crystal	space group	system	method	remark	result
Ti7MoC4	R3m	neutral C vacancy (V_C) (next to 6 Ti), 24 atoms/cell	r2SCAN meta-GGA	-	density of states within about 0.4 eV of the Fermi level 0.745 states/eV per atom
Ta2Co	I4/mcm	-	MS-B86bl	-	density of states within about 0.4 eV of the Fermi level 0.902 states/eV per atom
Mn2Ga2Ge	P-3m1	-	HSE06 hybrid DFT	-	density of states within about 0.4 eV of the Fermi level 0.493 states/eV per atom; spin polarisation near the Fermi level -38.55 %; largest spin moment on one atom 3.621 μB
La3Co2Sn7	P2/m	Pt at the Co position (Pt_Co), 1/4 substitution	r2SCAN meta-GGA	-	density of states within about 0.4 eV of the Fermi level 0.559 states/eV per atom
Au3Ag3In2	P3m1	-	r2SCAN meta-GGA	-	density of states within about 0.4 eV of the Fermi level 0.312 states/eV per atom
MnAgIn2Se4	I-42m	Sb at the Se position (Sb_Se), 1/16 substitution	r2SCAN meta-GGA	-	density of states within about 0.4 eV of the Fermi level 0.264 states/eV per atom; spin polarisation near the Fermi level -30.31 %; net spin moment of the cell 18.84 μB; largest spin moment on one atom 4.395 μB
K3ZnF6	I4/m	Sr at the K position (Sr_K) (8-fold site), 1/9 substitution	DFT (PBEsol)	-	density of states within about 0.4 eV of the Fermi level 0.544 states/eV per atom
ZrNi2Si2	I4/mmm	Cd at the Zr position (Cd_Zr), 1/5 substitution	r2SCAN+SOC	-	density of states within about 0.4 eV of the Fermi level 0.520 states/eV per atom
NiCu5Al4	P3m1	-	HSE06 hybrid DFT	doubtful: the cells may be in different spin or electronic states, so their differences needn't come from the stated change	density of states within about 0.4 eV of the Fermi level 0.330 states/eV per atom
Sr2PdGa10	I4/mmm	K at the Sr position (K_Sr), 1/4 substitution	BEEF-vdW	-	density of states within about 0.4 eV of the Fermi level 0.304 states/eV per atom
Sc2CoAl8	P4/mmm	-	optB88-vdW	-	density of states within about 0.4 eV of the Fermi level 0.327 states/eV per atom
L12 AuCu3	Pm-3m	-	AM05	-	density of states within about 0.4 eV of the Fermi level 0.296 states/eV per atom
MgRh2Si	Cmcm	neutral Rh vacancy, 24-atom cell	r2SCAN+SOC	-	density of states within about 0.4 eV of the Fermi level 0.469 states/eV per atom
tetragonal spinel MnV2O4	I41/amd	Cu at the Mn position (Cu_Mn), 1/4 substitution	DFT (PBEsol)	not the ground state	density of states within about 0.4 eV of the Fermi level 0.761 states/eV per atom; spin polarisation near the Fermi level 58.33 %; net spin moment of the cell 27.57 μB; largest spin moment on one atom 3.917 μB
La2Au3Zn6	P31m	-	BEEF-vdW	-	density of states within about 0.4 eV of the Fermi level 0.609 states/eV per atom
In3Se4	R-3m	-	r2SCAN+D4+SOC	-	density of states within about 0.4 eV of the Fermi level 0.170 states/eV per atom
LaPt2Zn2	P2/m	Mg at the Zn position (Mg_Zn), 1/12 substitution	HSE06 hybrid DFT	-	density of states within about 0.4 eV of the Fermi level 0.387 states/eV per atom
A15 V3Au	Pm-3n	Lu at the Au position (Lu_Au), 1/8 substitution	DFT (PBEsol)	-	density of states within about 0.4 eV of the Fermi level 1.354 states/eV per atom
Sc2TiSnN	P4/mmm	P at the N position (P_N), 1/6 substitution	r2SCAN meta-GGA	-	density of states within about 0.4 eV of the Fermi level 0.815 states/eV per atom
ZrTa3Ga2	Fmm2	Hf at the Ta position (Hf_Ta) (next to 4 Ga, 8 Ta and 3 Zr), 1/18 substitution	HSE06 hybrid DFT	-	density of states within about 0.4 eV of the Fermi level 0.364 states/eV per atom
ordered AlAs0.5Sb0.5	R-3m	-	r2SCAN meta-GGA	-	density of states within about 0.4 eV of the Fermi level 0.318 states/eV per atom
WFePd6	P4/mmm	neutral W vacancy (V_W), 32 atoms/cell	DFT (PBEsol)	-	density of states within about 0.4 eV of the Fermi level 0.834 states/eV per atom; spin polarisation near the Fermi level -40.68 %; net spin moment of the cell 18.35 μB; largest spin moment on one atom 3.443 μB
Ca3Mg8La	R3m	-	HISS	-	density of states within about 0.4 eV of the Fermi level 0.570 states/eV per atom
CaLaPt4In2	P-6m2	Fe at the Pt position (Fe_Pt) (next to 3 Ca, 3 In, 1 La and 4 Pt), 1/16 substitution	r2SCAN+rVV10	-	density of states within about 0.4 eV of the Fermi level 0.461 states/eV per atom; spin polarisation near the Fermi level -11.68 %; largest spin moment on one atom 3.004 μB
ScRu2Ga2	P4/mbm	neutral Sc antisite on the Ru site (Sc_Ru), 30 atoms/cell	HSE06 hybrid DFT	-	density of states within about 0.4 eV of the Fermi level 0.346 states/eV per atom
BaGa4Al3	P4/mmm	Hg at the Al position (Hg_Al) (8-fold site), 1/12 substitution	r2SCAN meta-GGA	-	density of states within about 0.4 eV of the Fermi level 0.277 states/eV per atom
MgLa2MoO6	R-3	-	r2SCAN+rVV10	-	density of states within about 0.4 eV of the Fermi level 0.302 states/eV per atom; spin polarisation near the Fermi level 100 %; largest spin moment on one atom 1.197 μB
CoNi3Ge2Si2	Amm2	-	HSE06 hybrid DFT	-	density of states within about 0.4 eV of the Fermi level 0.143 states/eV per atom
Hf5SnSb2	I4/mcm	-	vdW-DF-C09	-	density of states within about 0.4 eV of the Fermi level 0.716 states/eV per atom
In3B2P2As3	Cm	Sb at the P position (Sb_P) (3-fold site), 1/6 substitution	DFT-LDA	-	density of states within about 0.4 eV of the Fermi level 0.058 states/eV per atom
BaAu3Ga2	P6/mmm	Hg at the Au position (Hg_Au), 1/18 substitution	r2SCAN+SOC	-	density of states within about 0.4 eV of the Fermi level 0.404 states/eV per atom
YSi2	P6/mmm	-	v2-sregTM	-	density of states within about 0.4 eV of the Fermi level 0.523 states/eV per atom